Computed values

ordered In0.5Ga0.5As0.75Sb0.25 (No. 38) by PBEsol+D3(BJ) => ΔEf -0.12 eV/atom
Ba2InPO6 (No. 225) by HSE06 => ΔEf -2.25 eV/atom
VRuP (No. 216) by r2SCAN => ΔEf -0.63 eV/atom
CsAgBr2 (No. 166) by PBEsol+D3(BJ) => ΔEf -1.18 eV/atom
Mg2SbH (No. 129) by r2SCAN => ΔEf -0.25 eV/atom
In4Al3As2Sb5 (No. 160) by PBEsol => ΔEf -0.11 eV/atom
Ir2NiGa (No. 123) by OFR2 => ΔEf -0.20 eV/atom
Zn3Au4Sn (No. 229) by PBEsol => ΔEf -0.09 eV/atom
Sc3ZnAl3Ge2 (No. 189) by AM05 => ΔEf -0.60 eV/atom
Ti2AlC MAX phase (No. 194) by HSE06 (remark: doubtful: it includes the strain energy of another functional's geometry) => ΔEf -0.85 eV/atom
ordered Zr0.5Ti0.5CoCuIn (No. 115) by PBEsol => ΔEf -0.20 eV/atom
SrMg5Bi4 (No. 164) by rMS-RPBEl => ΔEf -0.41 eV/atom
Li5NbO5 (No. 12) by vdW-DF2 => ΔEf -2.65 eV/atom
nickel monoaluminide (No. 156) by rSCAN => ΔEf -0.25 eV/atom [observed: NiAl (B2, Pm-3m): formation enthalpy -120 kJ/mol]
CsLaO2 (No. 160) by revTPSS => ΔEf -2.56 eV/atom
PrYO2 (R-3m) by PBEsol => ΔEf -2.84 eV/atom
LaNiBi (No. 216) by AM05 => ΔEf -0.70 eV/atom
Zn3TaVO8 (No. 36) by r2SCAN => ΔEf -2.24 eV/atom
LiAuS (No. 63) by LDA => ΔEf -0.70 eV/atom
Mg4PdAu3Al2 (No. 5) by r2SCAN => ΔEf -0.53 eV/atom
Rb2NaHgF6 (No. 225) by r2SCAN => ΔEf -2.33 eV/atom
Ta2TiC3 (No. 139) by r2SCAN => ΔEf -0.89 eV/atom
MgSn2 (R32) by PBEsol => ΔEf -0.08 eV/atom
ordered CuGa0.5Al0.5Se2 (No. 121) by r2SCAN => ΔEf -0.65 eV/atom
HfPt2S6 (No. 12) by r2SCAN (remark: doubtful: it includes the strain energy of another functional's geometry) => ΔEf -0.88 eV/atom
Y7InO12 (Pm) by r2SCAN+rVV10 => ΔEf -3.57 eV/atom
HfTiNS (No. 160) by MACE-MPA-0 (machine-learned potential) => ΔEf -1.58 eV/atom
Nb2W5 (No. 166) by HSE06 (remark: doubtful: it includes the strain energy of another functional's geometry) => ΔEf -0.07 eV/atom
ordered GeS0.5Se1.25Te0.25 (No. 156) by PET-OMAD-S (machine-learned potential) (remark: doubtful: it includes the strain energy of another functional's geometry) => ΔEf -0.16 eV/atom
AcCuTeO6 (No. 149) by SevenNet-l3i5+D3(BJ) (machine-learned potential) => ΔEf -1.65 eV/atom
Ti3NbC3N (No. 38) by SevenNet-l3i5 (machine-learned potential) => ΔEf -1.03 eV/atom
Ti3WN2 (Imma) by r2SCAN => ΔEf -1.15 eV/atom